Calculated properties

[r2SCAN] NbNiSn [P63/mmc]: N_4d(E_F) of Nb in states/(eV·Nb atom) = 1.27, N_3d(E_F) of Ni in states/(eV·Ni atom) = 0.55, N_5s(E_F) of Sn in states/(eV·Sn atom) = 0.012, N_5p(E_F) of Sn in states/(eV·Sn atom) = 0.12
[r2SCAN] Ti4AgZn5 [P4/mmm]: N_3d(E_F) of Ti in states/(eV·Ti atom) = 0.78, N_4d(E_F) of Ag in states/(eV·Ag atom) = 0.033, N_3d(E_F) of Zn in states/(eV·Zn atom) = 0.013
[r2SCAN] Ta2N [P-31m]: N_5d(E_F) of Ta in states/(eV·Ta atom) = 0.39, N_2p(E_F) of N in states/(eV·N atom) = 0.036
[r2SCAN] PtTi3Te6 [R-3]: N_5d(E_F) of Pt in states/(eV·Pt atom) = 0.38, N_3d(E_F) of Ti in states/(eV·Ti atom) = 0.98, N_5s(E_F) of Te in states/(eV·Te atom) = 0.020, N_5p(E_F) of Te in states/(eV·Te atom) = 0.20